LiTlReCl6 (P-31c, trigonal); r²SCAN+rVV10; conduction-band effective mass 7.80 m_e
RbTl(SeO4)2 (R-3, rhombohedral); r2SCAN; conduction-band effective mass 0.69 m_e
Cs2Li2HfPo4 (C222, orthorhombic); r²SCAN+rVV10; conduction-band effective mass 1.00 m_e
KNa3Au2P2 (Pm); r2SCAN; conduction-band effective mass 0.22 m_e
Cd4TeSe3 (R3m, rhombohedral); r²SCAN+rVV10; conduction-band effective mass 0.10 m_e
Sr5O(PO4)3 (P63/m, hexagonal); r2SCAN; conduction-band effective mass 21.00 m_e
SrLaCuSeS2 (Cmcm, orthorhombic); r²SCAN+rVV10; conduction-band effective mass 0.79 m_e
BiBr2F (Immm, orthorhombic); r²SCAN+rVV10; conduction-band effective mass 0.58 m_e
RbGdMnS3 (Cmcm, orthorhombic); r²SCAN+rVV10; conduction-band effective mass 3.00 m_e
NdTb3S6 (P21/m, monoclinic); r2SCAN; conduction-band effective mass 0.74 m_e
CuCoPtS4 (Imma, orthorhombic); r2SCAN; conduction-band effective mass 0.59 m_e
C16H12CuN4O4 (C2/c); r²SCAN+rVV10; conduction-band effective mass 14.00 m_e